Simulation summary

Calculations on the etch step (*C)2(*CH)CH + F2(g) → (*C)2CHF + *CHF (F2 breaking the C-C dimer bond) on diamond(100)-(2×1), with one H on each dimer atom (1.01 nm² cell) with rev-vdW-DF2//r²SCAN+rVV10 (remark: not checked against measurements) yield an E(product) − E(separated reactants) of -2.02 eV and a reaction energy from the separated reactants to the product, at the best site found of -2.56 eV.
With DFT-LDA, we obtain for Ge-doped orthorhombic Pbcn Hf<sub>0.75</sub>Zr<sub>0.25</sub>O<sub>2</sub> with 3.12% of cation sites doped (cell and ions relaxed to zero stress, single Hf<sub>23</sub>Zr<sub>8</sub>GeO<sub>64</sub> SQS cell) (remark: not checked against measurements) a short lattice constant of the pseudocubic cell of 4.906 angstrom, an intermediate pseudocubic lattice parameter of 5.121 angstrom and a longest edge of the pseudocubic cell of 5.587 angstrom.
Calculations on the (Zr<sub>Hf</sub>–Cu<sub>i</sub>) defect complex in monoclinic hafnium oxide (global-minimum configuration found for each charge state) with HSE06 hybrid DFT (remark: not checked against measurements) yield a lowest eigenvalue of the elastic dipole tensor in charge state -1, with the Fermi level at the VBM (positive for lattice expansion) of 7.2 eV, an elastic dipole P<sub>mid</sub> (intermediate eigenvalue, positive for outward expansion of the crystal), charge -1, E<sub>F</sub> = VBM of 13.2 eV and a highest elastic dipole principal value for the defect with charge -1, Fermi level at the top of the valence band (expansion positive) of 20.5 eV.
Calculations on the ligand transfer F* + AlCl(CH3)2 → Cl* + AlF(CH3)2, which hands Cl to a top Zr atom (originally bonded to 5 F and 3 O; already with 2 Cl in place of as many F) on fluorinated m-ZrO<sub>2</sub>(-111) with 18.0 F/nm² (1.33 nm² surface cell) with transition-state theory on r²SCAN+rVV10 (remark: this method missed its lab check on barriers; the products lie above the transition state; the starting surface has a lower form; the surface is metastable, as it has a lower form) yield a base-10 logarithm of the forward rate per unoccupied site in s⁻¹, from the gas at 1 Torr, 350 °C of 3.9, a log10(k/s⁻¹) from the adsorbed state at 150 °C of 2.6, a log10(k/s⁻¹) from the adsorbed state at 250 °C of 4.4 and a log10(k/s⁻¹) from the adsorbed state at 350 °C of 5.6.
With HSE06 hybrid DFT, we obtain for the (Fe<sub>Ga</sub>–Ge<sub>Ga</sub>) defect complex in gallium nitride (GaN) (charge 0, spin 2, about C1 symmetry, nucleus: Ga with 4 N at 1.90 to 2.00 Å, 3.17 Å from the atom with the most spin) (remark: the isotropic part lacks core polarization) a ⁶⁹Ga isotropic hyperfine coupling of 8.01 MHz and an axial hyperfine coupling constant b of ⁶⁹Ga (with A∥ = a + 2b) of 0.55 MHz.
Calculations on atomic N adsorbed on 4H-SiC(000-1), with one H on each top C atom (surface coverage 1.02 /nm²) with r²SCAN+rVV10 (remark: a bond of the surface opens) yield a q<sub>ads</sub> (Bader, net) of -2.00 e, a vacuum level shift ΔE<sub>vac</sub> due to adsorption of 0.20 eV and a magnitude of the net Hirshfeld spin moment on the adsorbate of 0.11 μ_B.
With r2SCAN meta-GGA, we obtain for an O atom (bonded to 3 Ga; 3.77 Å from the defect) at interstitial H (charge -1; as H on metal; nearest metals Ga at 1.5 Å, In at 2.5 Å, Ga at 2.8 Å, Ga at 2.9 Å and Ga at 3.2 Å) in non-crystalline In-Ga oxide of metal composition In:Ga = 1:5 (remark: not checked against measurements; a learned potential made the glass; usually not the lowest form at this charge; without the cell's charged background, about 0.2 eV higher per unit of positive charge; with the core hole its sign may differ) an O 1s binding energy shift in the initial-state approximation, relative to the O mean in the pristine film of 0.37 eV and a ΔE<sub>B</sub>(O 1s, initial state) with respect to the same site in the defect-free cell of -0.03 eV.
Calculations on the band of the twist of CH2 bonded to two C (mixed with the wag of CH2 bonded to two C; the higher in wavenumber of 2 such; one mode per cell) at the reacting site after the step Ru(chd)(CO)3 → Ru(chd)(CO)2* + CO (chd = 1,3-cyclohexadiene) on α-cristobalite SiO2(101) with 4.9 single silanols per nm² (1.6 nm² cell) with r²SCAN+rVV10 (remark: such values missed their lab check in r2SCAN+rVV10; the product may have lower forms) yield a harmonic frequency of 1257 cm^-1.
Calculations on the (Al<sub>Zr</sub>–Ga<sub>Hf</sub>) defect complex in ordered Hf<sub>0.5</sub>Zr<sub>0.5</sub>O<sub>2</sub> in Pc, No. 7 (polar orthorhombic phase, Hf and Zr in alternate (001) planes, charge -1, spin 1/2, about C1 symmetry, nucleus: Ga with 5 O at 1.92 to 2.12 Å, part of the defect, 2.31 Å from the atom with the most spin) with r²SCAN on HSE06 geometries (remark: this charge is never the stable one; the isotropic part lacks core polarization; in a test radical the isotropic part was over 25% off the all-electron value) yield a ⁶⁹Ga isotropic hyperfine coupling of -23.4 MHz and an axial hyperfine coupling constant b of ⁶⁹Ga (with A∥ = a + 2b) of -0.25 MHz.
With r2SCAN meta-GGA, we obtain for the 13 O atoms (those within 4 Å of the defect) at an O vacancy (charge 0; the missing O was bonded to 2 In and 1 Zn; nearest metals Zn at 1.2 Å, In at 1.9 Å, In at 2.1 Å, Zn at 3.2 Å and Zn at 3.4 Å) in non-crystalline In-Zn oxide of metal composition In:Zn = 1:3 (remark: not checked against measurements; a learned potential made the glass) an average O 1s XPS binding-energy shift (initial-state approximation, referenced to the same atoms without the defect) of 0.12 eV.
With DD-RSH-CAM, we obtain for the point defect Pd<sub>Al</sub> in aluminum antimonide (AlSb) an upper limit of the stable charge-state range of 1 e.
With r²SCAN+rVV10, we obtain for a C atom (bonded to H and 2 C; one of 3 alike) of intact adsorbed pyridine on hydroxyl-terminated alpha-Al<sub>2</sub>O<sub>3</sub>(0001) with 5.1 terminal and 5.1 bridging OH groups per square nanometer (at a coverage of 0.73/nm²) (remark: a bond of the surface opens) a d(C–H) of 1.08 angstrom, a length of the shortest carbon–carbon bond of 1.38 angstrom, a largest bond length d(C–C) of 1.39 angstrom and a height relative to the topmost heavy atom of the surface before adsorption of 1.9 angstrom.
Calculations on silicon oxidation by aqueous H<sub>2</sub>SO<sub>5</sub> in the cluster approximation (Si-Si bond of SiH<sub>2</sub>(SiH<sub>3</sub>)-SiH<sub>3</sub>) (concerted oxidation pathway, 3 extra explicit waters, 1 mol L⁻¹ pre-associated etchant) with PBE0-D3(BJ)/SMD//B3LYP-D4 (remark: this method missed its lab check; the change with temperature is unreliable; another saddle is lower in this method) yield a log10 of the per-bond transition state theory rate in s⁻¹ at 80 °C with 1 M preformed etchant complex of -6.0 and a log10 of the per-bond transition state theory rate in s⁻¹ at 130 °C with 1 M preformed etchant complex of -4.8.
Calculations on the point defect Li<sub>Te</sub> in α-tellurium dioxide with r²SCAN with HSE06 band edges (remark: the host's gap may be too narrow; the carriers probably lie mostly on the host's atoms) yield a transition level ε(-/3-) measured from the VBM of 1.47 eV and a transition level ε(-/3-) measured down from the CBM of 2.69 eV.
Calculations on the point defect Sn<sub>Mg</sub> in magnesium oxide (MgO) (q = +1, S = 1/2, near-Oh symmetry) with r²SCAN on HSE06 geometries (remark: this charge is never the stable one) yield a spin population summed over all Mg atoms of 0.07 electrons, a spin population summed over all O atoms of 0.60 electrons and a spin population summed over all Sn atoms of 0.33 electrons.
Calculations on Cl* on F-precovered, Si-terminated tetragonal WSi<sub>2</sub>(112) (12.1 F/nm²) (surface cell area 1.24 nm²) with rev-vdW-DF2 (remark: the surface itself rearranges; the layer rearranges into a higher form than its reference, and a lower one may exist; the layer has a lower arrangement that the search missed; the search may have missed a lower arrangement of the layer; may include a further rebuilding of the surface) yield a total net Bader charge summed over the adsorbate atoms of -0.68 e, a Δφ on adsorption of -0.10 eV and a highest harmonic wavenumber of the adsorbate of 347 cm^-1.
Calculations on a surface Co atom (bonded to 9 Co, and to Cl of the adsorbate; level with the adsorbate-free surface's top heavy atom; one of 6 alike) beside reacted SOCl2 (split into S (on Co), O (on Co) and 2 × Cl (on Co)) on bare Co(0001) (coverage 1.19 per nm²) with r²SCAN on r²SCAN+rVV10 geometries (remark: other products may be lower) yield a Bader charge on Co in the ground state of 0.13 e, a Bader atomic charge q(Co) in the core-hole final state, hole charge counted of 0.00 e, a m<sub>spin</sub> at the Co site (ground state) of 1.84 μ_B, a local spin magnetic moment on Co in the core-hole state of 0.53 μ_B and a range of initial-state Co 2p3/2 core-level shifts among like atoms (max − min) of 0.05 eV.
Calculations on an In atom (neighbours O at 2.04, 2.09, 2.10, 2.15 and 2.15 Å; nearest metal In at 3.08 Å; 2.69 Å from the defect) at an O vacancy with one H 2.3 Å away (charge 0; as H on metal; the missing O was bonded to 3 In and 1 Zn; the metals nearest to the vacant site are In at 1.9 Å, In at 2.0 Å, In at 2.7 Å, Zn at 2.7 Å and In at 3.4 Å) in amorphous mixed oxide of indium, gallium and zinc in the atomic proportions 5:1:3 with HSE06 on r²SCAN geometries (remark: not checked against measurements; a learned potential made the glass; the structure isn't a minimum in HSE06; this method's Ga and In couplings were 30 to 70% too small in two measured radicals; the isotropic part lacks core polarization; this form is never the stable one in HSE06) yield a ¹¹⁵In isotropic hyperfine coupling constant of -27.4 MHz, a weakest principal hyperfine coupling to the indium-115 nucleus of -23.8 MHz, a ¹¹⁵In hyperfine coupling tensor principal component (intermediate in magnitude) of -28.8 MHz and a principal ¹¹⁵In hyperfine coupling constant of greatest magnitude of -29.7 MHz.
With HSE06 on r²SCAN geometries, we obtain for a Ga atom (neighbours O at 1.81, 1.81, 1.84 and 1.87 Å; nearest metal Zn at 2.98 Å; 5.05 Å from the defect) at an O vacancy holding one H (charge 0; as H on metal; the missing O was bonded to 1 In, 1 Ga and 2 Zn; nearest metals Ga at 2.0 Å, Zn at 2.2 Å, In at 2.3 Å, Zn at 2.4 Å and In at 3.5 Å) in glassy InGaZnO<sub>4</sub> (remark: a learned potential made the glass; it may ionize in a larger cell; this form is never the stable one in HSE06) a spin-up minus spin-down s-electron count in the atomic PAW sphere of 0.005 electrons, an atomic p spin population (PAW sphere) of 0.003 electrons and a local d spin magnetization in the PAW sphere of 0.001 electrons.
With r²SCAN on r²SCAN+rVV10 geometries, we obtain for the reaction Ta-N + NH3 → Ta-NH2 + H-N of one molecule with one Ta-N bond in Ta<sub>3</sub>N<sub>5</sub> with an amorphous structure (at the bond site of the lowest-energy saddle point identified) (remark: barely checked against measurements; a learned potential made the glass; probably about 0.2 eV too low, to judge by coupled cluster on molecules; the search is unsure in glasses with a metal; the molecule may have easier ways to react; the attacked bond doesn't fully break; includes the molecule's move from another atom, where it may react more easily) a ΔE‡ relative to the molecule's lowest minimum beside the bond of 0.52 eV.
With TASK, we obtain for interstitial O near the interface of amorphous HfO2 on amorphous InGaZn4O7 (4.0 Å into the amorphous InGaZn4O7 from interface 2, bonded to 1 O at charge +2, bonded to 4 Zn at charge -2) (remark: one site in one model; the same calculation in HSE06 missed its lab check) a disproportionation energy U_eff for 2 D^q → D^(q+1) + D^(q−1), q = -1 of -0.11 eV.
With RPBE, we obtain for a threefold-coordinated Ga atom with one dangling bond and three N neighbours, near the interface between SiO<sub>2</sub> and the polar faces of Al<sub>0.25</sub>Ga<sub>0.75</sub>N (0.6 Å into the Al0.25Ga0.75N from interface 1, the metal face, (0001), of Al0.25Ga0.75N against SiO2, total charge 0, reaction: among the atoms of Ga• + NH3, a step that breaks N-H and forms Ga-H) (remark: one path at one site in one model; not checked against measurements) a total-energy change from initial to final state of 1.36 eV.
Calculations on the reaction TiCl4 → TiCl3* + Cl* (dissociative adsorption) on bare InAs(110) (1.57 nm² cell) with HSE06-D3(BJ)//r²SCAN+rVV10 (remark: not checked against measurements) yield a pre-reaction adsorption energy, negative when bound of -1.31 eV and an energy of the product relative to the separated reactants of -1.41 eV.
With RPBE on rescaled r²SCAN geometries, we obtain for a free-standing 1.23 nm thick (100) film of Ni2Si in Pnma (30 atomic layers, both faces Ni-terminated and cut 0.63 Å above the next Ni layer, 300 K, current along [001]) (remark: not checked against measurements) a ballistic electrical conductance per unit width with a rigid -0.2 eV shift of the Fermi level of 5.60 G₀/nm, a ballistic electrical conductance per unit width with a rigid -0.1 eV shift of the Fermi level of 5.82 G₀/nm, a ballistic electrical conductance per unit width with a rigid +0.1 eV shift of the Fermi level of 4.49 G₀/nm and a ballistic electrical conductance per unit width with a rigid +0.2 eV shift of the Fermi level of 5.45 G₀/nm.